Simulation summary

Formula; Case; Theory; Remark; Result
freestanding (011)-oriented Hf0.5Zr0.5O2 thin film 8 cation layers thick, cut from the ferroelectric orthorhombic Pca2_1 phase; polar axis c, Hf and Zr in alternate planes, with 1 NH3 taken up on each face per 37 Å² cell; PBEsol on r2SCAN+rVV10 geometries; "not checked against measurements; includes the effect of the field from its faces' net charge; the bare film is only metastable; it may have no barrier to the lower form; only metastable"; mean NH3 uptake energy per molecule, relative to the adsorbate-free film (negative if downhill) -1.196 eV
freestanding (101)-oriented ZrO2 thin film 8 cation layers thick, cut from the ferroelectric orthorhombic Pca2_1 phase; polar axis c, with 1 HF taken up on each face per 37 Å² cell; r2SCAN+rVV10; "not checked against measurements; includes the effect of the field from its faces' net charge; the bare film is only metastable; it may have no barrier to the lower form; only metastable"; mean HF uptake energy per molecule, relative to the adsorbate-free film (negative if downhill) -2.856 eV
freestanding (010)-oriented HfO2 thin film 6 cation layers thick, cut from the ferroelectric orthorhombic Pca2_1 phase; polar axis c, with 1 HF taken up on each face per 26 Å² cell; one-shot HSE06 on r2SCAN+rVV10 orbitals and geometries; "not checked against measurements; the bare film is only metastable"; mean HF uptake energy per molecule, relative to the adsorbate-free film (negative if downhill) -2.314 eV